fluorinated m-HfO2(-111) with 18.3 F/nm², reaction Hf* + N2H4(g) → Hf(N2H4)* at a top Hf atom (originally bonded to 6 F; already out on the surface, 6.3 Å from its lattice site), on a reconstructed surface, cell area 1.31 nm² by RPBE//r²SCAN+rVV10 (remark: not checked against measurements; the surface has many rebuilt forms, and lower ones may exist; the surface is metastable, as it has a lower form) → reaction energy of ligand uptake 0.14 eV
amorphous In-Zn oxide (In:Zn = 2:1), O atom (of those within 4 Å) whose 1s level changes most at an O vacancy (charge +2) by r²SCAN ΔSCF (remark: not checked against measurements; a learned potential made the glass; without the cell's charged background, about 0.2 eV higher per unit of positive charge; some sites aren't minima in HSE06; some sites include a lasting rearrangement of the glass) → O 1s core-level binding energy shift relative to the O average in the defect-free film, averaged over the 9 sites bonded to 3 In and 1 Zn 0.32 eV, mean O 1s core-level binding-energy shift over the 12 sites bonded to 4 In (relative to the O mean in the defect-free film) 0.35 eV
amorphous InZnO_x (In/Zn = 1/5), Zn atom (bonded to 3 O at 1.86 to 1.94 Å), sample 6, generated by quenching, no defect introduced by HSE06 on r²SCAN geometries (remark: such values missed their lab check; a learned potential made the glass) → nuclear quadrupole coupling constant C_Q of ⁶⁷Zn 51.6 MHz
reaction [Ti(C2O4)2(H2O)3](aq) ⇌ [Ti(C2O4)2(OH)(H2O)]⁻(aq) + H2O + H⁺(aq), ligand, in any protonation state: oxalate by ωB97M-V/SMD//B3LYP-D4 with no outer waters and a literature proton hydration energy (remark: this method missed its lab check; the method's mean absolute error on like measurements is 4.1 log units) → acid ionization constant (pK_a) at 25 °C -11.7, standard reaction Gibbs energy at 25 °C -67.0 kJ mol⁻¹
vitreous CaMgSi2O6, reaction Ca-O + NH3 → Ca-NH2 + H-O of one molecule with one Ca-O bond, at one 2.38 Å bond picked for a low transition state, with the attacked Ca bonded to 5 O, and the leaving O to 1 Si and 3 Ca at angles of 112°, 118° and 136° to the bond, before the molecule comes by r²SCAN+rVV10 (remark: a learned potential made the glass) → net charge on the attacked Ca by Bader partitioning 1.66 e, Bader charge on the leaving O atom -1.60 e
reaction NiCp(NO)* → Ni(Cp)* + NO* on Ni/Si-terminated NiSi(111) precovered with 2.6 Si per nm², in-plane cell area 1.16 nm² by optB88-vdW//rev-vdW-DF2 (remark: the same calculation in rev-vdW-DF2 missed its lab check on clean surfaces' barriers; an adsorbed state may be short-lived) → activation energy (E_a) relative to the adsorbed reactant state 0.19 eV
silicon-doped Hf0.75Zr0.25O2 in the polar Pca2_1 phase, Si on 6.25% of cation sites, zero stress, one Hf23Zr7Si2O64 special quasirandom structure (SQS) by r²SCAN+rVV10 (remark: not checked against measurements) → lattice constant a 5.281 Å, b lattice parameter 4.997 Å, lattice constant c 5.027 Å
reaction Mo((CH3)3CN)2Cl2* → Mo((CH3)3CN)2Cl* + Cl* on Mo(110) precovered with 2.3 (CH3)3CN per nm², in-plane cell area 1.75 nm² by rev-vdW-DF2 (remark: this method missed its lab check on clean surfaces' barriers; it may split as it lands; the saddle has no imaginary mode on a rigid slab) → activation energy (E_a) relative to the adsorbed reactant state 0.17 eV
heavily thallium-doped 4H-SiC (P6_3mc) with 1.56% carbon-site substitution (7.6×10²⁰ cm⁻³), neutral dopant in a periodic supercell, hexagonal site with 4 Si neighbors, undoped r2SCAN lattice parameters, 3m site symmetry, without SOC by DFT (r2SCAN) (remark: not checked against measurements; another form is close in energy, and other methods may prefer it) → change in energy on doping of the lowest minority-spin level arising from the splitting of the conduction band edge -0.127 eV, spectral weight (SW) of the lowest-energy minority-spin level arising from CBM splitting 21 %, ΔE on doping, 2nd-lowest split CBM level (minority spin) 0.066 eV, share of the conduction-band-edge spectral weight in its second-lowest split component (minority spin) 71 %
[BiBr(H2O)7]2+ cation in aqueous media, singlet complex with a dodecahedral structure by B3LYP-D4/C-PCM with no outer waters → O–H bond length for the most positively charged H 0.972 Å, zero-point vibrational energy 443.6 kJ mol⁻¹, CN_Bi 8
gaseous FeI2(CO), name: carbonyldiiodoiron by CCSD(T)//ωB97X-D3(BJ) (remark: not checked against measurements; this method's vertical and adiabatic electronic energies are in an impossible order, so at least one is poor) → vertical IP 8.74 eV, adiabatic ionisation energy to the rearranged cation 8.96 eV
bulk GaN (P63mc) in which indium occupies 2.78% of the gallium positions (impurity density 1.2×10²¹ cm⁻³), non-SOC calculation, ordered array of neutral impurities, host at its undoped r2SCAN lattice constants by DFT (r2SCAN) (remark: not checked against measurements) → calculated undoped host band gap 2.327 eV, calculated gap between occupied and unoccupied bands of the doped supercell at the sampled k-points 2.274 eV